Computed values

At the DFT (r2SCAN) level, CoAu3 (space group No. 221) (remark: not the ground state; doubtful: it includes the strain energy of another functional's geometry) shows a formation enthalpy of 0.13 eV atom⁻¹.

At the DFT (PBEsol) level, an atomically thin sheet of TaSe2 (tantalum(IV) selenide) shows a formation enthalpy of -0.78 eV atom⁻¹.

According to WC, TiBiFe2O6 (space group No. 146) (remark: doubtful: it includes the strain energy of another functional's geometry) has a formation enthalpy of -1.72 eV atom⁻¹.

According to PET-OMat-S (machine-learned potential), TaAs2 (tantalum diarsenide) (space group No. 139) (remark: doubtful: it includes the strain energy of another functional's geometry) has a formation enthalpy of -0.22 eV atom⁻¹.

According to PBE+U, RbAg7Co2O6 (space group No. 12) has a formation enthalpy of -0.58 eV atom⁻¹.

At the PET-OMat-S (machine-learned potential) level, Ca2Hg2CSe (space group P-6) shows a formation enthalpy of -0.10 eV atom⁻¹.

At the rSCAN level, Mo3RuPt2Si3 (space group No. 156) (remark: doubtful: it includes the strain energy of another functional's geometry) shows a formation enthalpy of -0.16 eV atom⁻¹.

At the WC level, Y2Sc5N7 (space group No. 166) (remark: doubtful: it includes the strain energy of another functional's geometry) shows a formation enthalpy of -2.23 eV atom⁻¹.